Calculated properties

| Compound | Space group | System | Method | Remark | Result | experiment |
|---|---|---|---|---|---|---|
| Al2Y2GeSi | C2/m, monoclinic | (100) in-plane biaxial strain of +1.5% | PBE | - | DOS within ~0.4 eV of EF 0.315 states/eV per atom; strain energy Es 5.441 meV/atom; ⟨σ∥⟩ (tension positive) 2.813 GPa | - |
| RhRu5 | Pmm2, orthorhombic | ε_[100] = +1.5%, uniaxial | LDA | - | DOS within ~0.4 eV of EF 0.922 states/eV per atom | - |
| Mo3W2TaN6 | P3m1, trigonal | +1.5% equibiaxial strain in (11-20), other strain components zero | rSCAN | - | DOS within ~0.4 eV of EF 0.678 states/eV per atom | - |
| Ni4CoSi10 | I4/mmm, tetragonal | (001) in-plane biaxial strain of +1% | r²SCAN+rVV10 | - | DOS within ~0.4 eV of EF 0.193 states/eV per atom; strain energy Es 1.473 meV/atom; ⟨σ∥⟩ (tension positive) 2.114 GPa | - |
| Nb3TaO8 | C2/m, monoclinic | at p = 10 GPa | PBEsol | - | DOS within ~0.4 eV of EF 0.422 states/eV per atom | - |
| Al10WNb | R-3, rhombohedral | ε_[0001] = +1%, uniaxial | rSCAN | - | DOS within ~0.4 eV of EF 0.203 states/eV per atom | - |
| B6N5As | Cm, monoclinic | - | GFN1-xTB (tight binding) | - | DOS within ~0.4 eV of EF 0.154 states/eV per atom | - |
| hexagonal manganese antimonide | - | AFM, alternating (10-10) planes | PBE | - | DOS within ~0.4 eV of EF 0.766 states/eV per atom; largest local magnetic moment (spin contribution) 2.802 μ_B; total energy relative to the ferromagnetically initialized calculation 49.45 meV per Mn atom | MnSb (NiAs type, P63/mmc): ordered moment = 3.3 μB (powder, for Mn, 293 K, magnetic form factor extrapolated to zero scattering vector, neutron diffraction) |
| Co2TaTiSi2 | Pmn21, orthorhombic | ε_[001] = +0.5%, uniaxial | PBEsol | - | DOS within ~0.4 eV of EF 0.645 states/eV per atom; strain energy Es 0.281 meV/atom; tension-positive uniaxial stress 1.429 GPa | - |
| PdNi5Al6 | C2/m | +1.5% biaxial strain in the (010) plane, other dimensions held | PBE | - | DOS within ~0.4 eV of EF 0.423 states/eV per atom | - |
| CrHfC | Pnma, orthorhombic | at the lattice parameters of HfMoC | r²SCAN | - | DOS within ~0.4 eV of EF 0.667 states/eV per atom | - |
| Ti7ZrN8 | C2/m, monoclinic | - | PBEsol | - | DOS within ~0.4 eV of EF 0.397 states/eV per atom | - |
| Mo2Nb2S5Se3 | P3m1, trigonal | - | GFN1-xTB (tight binding) | - | DOS within ~0.4 eV of EF 0.572 states/eV per atom | - |
| PtPdGeSi | Pm, monoclinic | ε_[001] = -1.2%, uniaxial | r²SCAN+rVV10 | - | DOS within ~0.4 eV of EF 0.249 states/eV per atom | - |
| TlSbSeTe | Pmm2 | - | r²SCAN+rVV10 | - | DOS within ~0.4 eV of EF 0.456 states/eV per atom | - |
| NiSc5N6 | P-3m1, trigonal | - | PBE | doubtful | DOS within ~0.4 eV of EF 0.248 states/eV per atom; spin polarisation of the electronic states near the Fermi level 81.11 % | - |
| NbSTe | P-6m2, hexagonal | ordered P-6m2 structure with 30% unlike-atom pairs | LDA | doubtful | DOS within ~0.4 eV of EF 0.842 states/eV per atom | - |
| W4Hf9S | P63/mmc, hexagonal | (0001) in-plane biaxial strain of +2% | PBEsol | - | DOS within ~0.4 eV of EF 0.835 states/eV per atom; strain energy Es 10.85 meV/atom; ⟨σ∥⟩ (tension positive) 4.524 GPa | - |
| Hf4C3Si | P63/mmc, hexagonal | at the lattice parameters of Ta4C3Si | PBEsol | doubtful | DOS within ~0.4 eV of EF 0.174 states/eV per atom | - |
| Al9CuAgIr | P4mm, tetragonal | +2.25% equibiaxial strain in (001), other strain components zero | PBE | - | DOS within ~0.4 eV of EF 0.355 states/eV per atom; ⟨σ∥⟩ (tension positive) 4.718 GPa | - |
| GaB3N2P2 | Cm, monoclinic | - | PBE+D3(BJ) | - | DOS within ~0.4 eV of EF 0.092 states/eV per atom | - |
| HfMoSe4 | P-3m1 | - | optB88-vdW | - | DOS within ~0.4 eV of EF 0.194 states/eV per atom | - |
| PbSi2C2Sn | P3m1 | -3.6% uniaxial strain along [0001], other dimensions held | LDA | - | DOS within ~0.4 eV of EF 0.261 states/eV per atom | - |
| Hf2NbSiO8 | Cmm2 | on the lattice of Hf2TiSiO8 | r²SCAN | doubtful | DOS within ~0.4 eV of EF 0.234 states/eV per atom | - |